Task: estimate the r2SCAN+rVV10 with HSE06 band edges result for Fd-3m LuIr2(111) on P-3m1 ZrSe2(0001) (remark: this method failed a lab check: a barrier's change between two metals on one substrate).
Answer: electron barrier height 0.156 eV and hole barrier height 0.690 eV

Task: estimate the r2SCAN+rVV10 with HSE06 band edges result for Au (110) [Fm-3m] on CaIn2P2 (10-10) [P63/mmc] (remark: this method failed a lab check: a barrier's change between two metals on one substrate).
Answer: electron barrier height 1.46 eV and hole barrier height -0.322 eV

Task: estimate the r2SCAN+rVV10 with HSE06 band edges result for Pd (111) [Fm-3m] on BeSe (111)A [F-43m] (remark: this method failed a lab check: a barrier's change between two metals on one substrate).
Answer: electron barrier height 1.99 eV and hole barrier height 1.34 eV

Task: estimate the r2SCAN+rVV10 with HSE06 band edges result for Fm-3m Pt(100) on Cmcm NaAlF4(010) (remark: this method failed a lab check: a barrier's change between two metals on one substrate).
Answer: electron barrier height 4.62 eV and hole barrier height 4.67 eV

Q: What does r2SCAN+rVV10 with HSE06 band edges give for Au (111) [Fm-3m] on Al2Ge2O7 (110) [C2/c], fit 3 (remark: this method failed a lab check: a barrier's change between two metals on one substrate)?
A: The electron barrier height is 3.51 eV and the hole barrier height is 2.15 eV.

Q: What does r2SCAN+rVV10 with HSE06 band edges give for SrTl (111) [Pm-3m] on AgCoO2 (0001) [P63/mmc] (remark: this method failed a lab check: a barrier's change between two metals on one substrate)?
A: The electron barrier height is 1.14 eV and the hole barrier height is 1.66 eV.

Q: What does r2SCAN+rVV10 with HSE06 band edges give for Al (110) [Fm-3m] on AlInAs2 (112) [P-4m2] [zincblende (110)] (remark: this method failed a lab check: a barrier's change between two metals on one substrate)?
A: The electron barrier height is 0.576 eV and the hole barrier height is 0.822 eV.

Q: What does r2SCAN+rVV10 with HSE06 band edges give for Cu (100) [Fm-3m] on BaZrN2 (001) [P4/nmm] (remark: this method failed a lab check: a barrier's change between two metals on one substrate)?
A: The electron barrier height is 0.927 eV and the hole barrier height is 1.06 eV.

Q: What does r2SCAN+rVV10 with HSE06 band edges give for Sb (0001) [R-3m] on MgO (100) [Fm-3m] (remark: this method failed a lab check: a barrier's change between two metals on one substrate)?
A: The electron barrier height is 4.34 eV and the hole barrier height is 2.35 eV.

Task: estimate the r2SCAN+rVV10 with HSE06 band edges result for Zr2InN (0001) [P63/mmc] on InP (111)B [F-43m], fit 2 (remark: this method failed a lab check: a barrier's change between two metals on one substrate).
Answer: electron barrier height 0.249 eV and hole barrier height 1.13 eV

Q: What does r2SCAN+rVV10 with HSE06 band edges give for Pd (110) [Fm-3m] on LaOS (110) [Cmce] (remark: this method failed a lab check: a barrier's change between two metals on one substrate)?
A: The electron barrier height is 2.12 eV and the hole barrier height is 0.390 eV.

Q: What does r2SCAN+rVV10 with HSE06 band edges give for the ZrTe2/ZrSe2 monolayer junction (remark: this method failed a lab check: a barrier's change between two contacts, against spectra)?
A: The electron barrier height is 0.258 eV and the hole barrier height is 0.784 eV.

Task: estimate the r2SCAN+rVV10 with HSE06 band edges result for the Ir (111)/PdS2 monolayer junction (remark: the sheet didn't stay whole; this method failed a lab check: a barrier's change between two contacts, against spectra).
Answer: electron barrier height 0.642 eV and hole barrier height 1.60 eV

Q: What does r2SCAN+rVV10 with HSE06 band edges give for P63/mmc Cr2AlC(0001) on R-3m RbTmO2(10-14), fit 2 (remark: this method failed a lab check: a barrier's change between two metals on one substrate; 4f levels left out)?
A: The electron barrier height is 1.45 eV and the hole barrier height is 3.67 eV.

Task: estimate the r2SCAN with HSE06 band edges result for Ca deposited on AlSb (110) (remark: this method failed a lab check: a barrier's change between two contacts on one III–V crystal; this method failed a lab check: a barrier's change between two nitrides or other such compounds on Si or Ge).
Answer: electron barrier height 0.632 eV and hole barrier height 0.939 eV

Q: What does r2SCAN with hybrid band edges give for Al0.8B0.2O0.6N0.6/GaN (remark: a learned potential made the glass; this method failed a lab check: barrier for electrons)?
A: The conduction band offset (barrier for electrons) is 2.09 eV.

Q: What does r2SCAN with HSE06 band edges give for TaC deposited on InGaP2 (001) (remark: this method failed a lab check: a barrier's change between two contacts on one III–V crystal; this method failed a lab check: a barrier's change between two nitrides or other such compounds on Si or Ge)?
A: The electron barrier height is 0.691 eV and the hole barrier height is 1.04 eV.

Experimentally, Gd on Si has a Schottky barrier for electrons of 0.37 eV (n-type; contact is a silicide of the listed metal).
Q: What does r2SCAN with HSE06 band edges give for Gd deposited on Si (111) (remark: 4f levels left out)?
A: The electron barrier height is 0.300 eV and the hole barrier height is 0.819 eV.

Task: estimate the r2SCAN+rVV10 with HSE06 band edges result for TaB2 (0001) [P6/mmm] on Ba3P2O8 (0001) [R-3m] (remark: this method failed a lab check: a barrier's change between two metals on one substrate).
Answer: electron barrier height 6.19 eV and hole barrier height 0.871 eV

Q: What does r2SCAN+rVV10 with HSE06 band edges give for P63/mmc Ta2GaC(0001) on P63/mmc CaIn2P2(0001) (remark: this method failed a lab check: a barrier's change between two metals on one substrate)?
A: The electron barrier height is 1.20 eV and the hole barrier height is -0.0578 eV.

Q: What does r2SCAN+rVV10 with HSE06 band edges give for Zr (10-11) [P63/mmc] on Ba2PbO4 (001) [I4/mmm] (remark: this method failed a lab check: a barrier's change between two metals on one substrate)?
A: The electron barrier height is -0.583 eV and the hole barrier height is 2.99 eV.

Task: estimate the r2SCAN+rVV10 with HSE06 band edges result for TaB2 (0001) [P6/mmm] on PtS2 (0001) [P-3m1] (remark: this method failed a lab check: a barrier's change between two metals on one substrate).
Answer: electron barrier height 0.701 eV and hole barrier height 0.498 eV

Q: What does r2SCAN+rVV10 with HSE06 band edges give for PtGe (101) [Pnma] on YPtSb (110) [F-43m] (remark: this method failed a lab check: a barrier's change between two metals on one substrate)?
A: The electron barrier height is 0.720 eV and the hole barrier height is -0.0772 eV.

Q: What does r2SCAN+rVV10 with HSE06 band edges give for TiN (100) [Fm-3m] on Lu2Si2O7 (010) [C2/m] (remark: this method failed a lab check: a barrier's change between two metals on one substrate)?
A: The electron barrier height is 2.42 eV and the hole barrier height is 4.31 eV.

Q: What does r2SCAN+rVV10 with HSE06 band edges give for NdZn (100) [Pm-3m] on MgO (100) [Fm-3m] (remark: this method failed a lab check: a barrier's change between two metals on one substrate; 4f levels left out)?
A: The electron barrier height is 2.87 eV and the hole barrier height is 3.83 eV.

Task: estimate the r2SCAN+rVV10 with HSE06 band edges result for P63/mmc Ta2AlC(0001) on I-4 ZnGa2Se4(100) (remark: this method failed a lab check: a barrier's change between two metals on one substrate).
Answer: electron barrier height 1.66 eV and hole barrier height 0.764 eV

Q: What does r2SCAN+rVV10 with HSE06 band edges give for Cu3Al (001) [Pmmn] on AgLaOS (103) [P4/nmm] (remark: this method failed a lab check: a barrier's change between two metals on one substrate)?
A: The electron barrier height is 0.690 eV and the hole barrier height is 1.70 eV.

Q: What does r2SCAN+rVV10 with HSE06 band edges give for Fm-3m TiN(100) on P-3m1 BaMg2Bi2(0001) (remark: this method failed a lab check: a barrier's change between two metals on one substrate)?
A: The electron barrier height is 0.235 eV.

Q: What does r2SCAN+rVV10 with HSE06 band edges give for the MgCO3 (10−14)/Cd (0001) interface?
A: The electron barrier height is 2.31 eV.

Q: What does r2SCAN+rVV10 with HSE06 band edges give for P-6m2 MoP(0001) on Cmcm KCuO2(110) (remark: this method failed a lab check: a barrier's change between two metals on one substrate)?
A: The electron barrier height is 0.483 eV and the hole barrier height is 2.46 eV.

Task: estimate the r2SCAN+rVV10 with HSE06 band edges result for Pnma PtSi(011) on R-3m RbSmSe2(11-20) (remark: this method failed a lab check: a barrier's change between two metals on one substrate; 4f levels left out).
Answer: electron barrier height 0.855 eV and hole barrier height 1.66 eV

Task: estimate the r2SCAN+rVV10 with HSE06 band edges result for Pd2Ge (10-10) [P-62m] on HfZrO4 (101) [P-1] [baddeleyite (-101)] (remark: this method failed a lab check: a barrier's change between two metals on one substrate).
Answer: electron barrier height 1.71 eV and hole barrier height 3.66 eV